The neutral Al vacancy (V_Al) (4-fold site) in Al4Ba (I4/mmm, tetragonal) (in-plane strain: +1.5% biaxial, plane: (001), cell size: 25 atoms, μ_Al at the Al-rich limit) was studied in DFT-PBEsol (remark: doubtful: it includes the strain energy of another functional's geometry), where its formation energy equals 1.20 eV.
Within DFT-PBEsol, a neutral H interstitial (H_i) in SiGe3N4O2 (P1, triclinic) (30-atom host supercell, chemical potentials taken from the elemental phases) is found to have a formation energy of 1.88 eV.
The neutral Co vacancy (V_Co) in Co3RuSi4 (R3, rhombohedral) (32-atom host supercell, chemical potentials taken from the elemental phases) was studied in MACE-MPA-0 (machine-learned potential), where its formation energy equals 1.48 eV.
Within PBE+D3(BJ), a neutral S vacancy (next to 3 W) in WVS4 (P-6m2) (24-atom cell, from the pure elements) is found to have a formation energy of 3.44 eV.
Within r2SCAN+SOC, the neutral Te vacancy (V_Te) (site 3 of 6) in Zn5CdTe6 (P1, triclinic) (24-atom host supercell, chemical potentials taken from the elemental phases) (remark: doubtful: it includes the strain energy of another functional's geometry) is found to have a formation energy of 3.42 eV.
Neutral interstitial Sb (Sb_i) in InSbTe3 (R3m, rhombohedral) (35-atom host supercell, chemical potentials taken from the elemental phases) was studied in r2SCAN+D3(BJ) (remark: doubtful: it includes the strain energy of another functional's geometry), where its formation energy equals 2.21 eV.
The neutral Pd vacancy (V_Pd) in PdIrGe (P4/nmm, tetragonal) (24-atom host supercell, chemical potentials taken from the elemental phases) was studied in MACE-MPA-0 (machine-learned potential), where its formation energy equals 0.63 eV.
Neutral interstitial N (N_i) in SiGe2N4 (I-42d, tetragonal) (28-atom host supercell, chemical potentials taken from the elemental phases) was studied in DFT-r2SCAN, where its formation energy equals 4.49 eV.
Within DFT-r2SCAN, a neutral Cu vacancy in CuCrS2 (R3m) (28-atom cell, from the pure elements) is found to have a formation energy of 0.36 eV.
Within DFT (LDA), the neutral Mo vacancy (V_Mo) (site 4 of 4) in Mo4S6TeSe (Cm, monoclinic) (24-atom host supercell, chemical potentials taken from the elemental phases) is found to have a formation energy of 4.89 eV.
Neutral antisite Ni on the S sublattice (Ni_S) in pyrite-type nickel disulfide (supercell of 24 atoms, under nickel-rich conditions) was studied in MS2 (remark: doubtful: it includes the strain energy of another functional's geometry), where its formation energy equals 0.76 eV.
The neutral Ge vacancy (V_Ge) (site 2 of 4) in SnSiGe2 (P3m1, trigonal) (32-atom host supercell, chemical potentials taken from the elemental phases) was studied in SevenNet-l3i5 (machine-learned potential), where its formation energy equals 1.75 eV.
The neutral Ge vacancy (V_Ge) (site 1 of 3) in Ge3Si3N8 (Pm, monoclinic) (28-atom host supercell, chemical potentials taken from the elemental phases) was studied in DFT (LDA) (remark: doubtful: it includes the strain energy of another functional's geometry), where its formation energy equals 9.72 eV.
Within MACE-MPA-0 (machine-learned potential), neutral antisite As on the Bi sublattice (As_Bi) in InGaAsBi (R3m, rhombohedral) (28-atom host supercell, chemical potentials taken from the elemental phases) is found to have a formation energy of -0.47 eV.
Neutral interstitial C (C_i) in carbon (Fmmm, orthorhombic) (24-atom host supercell, chemical potentials taken from the elemental phases) was studied in r2SCAN+rVV10 (remark: doubtful: it includes the strain energy of another functional's geometry), where its formation energy equals 7.21 eV.
Within DFT-PBE, a neutral Cl vacancy in Cs2Tl2Cl3F3 (R3m) (30-atom cell, from the pure elements) is found to have a formation energy of 1.54 eV.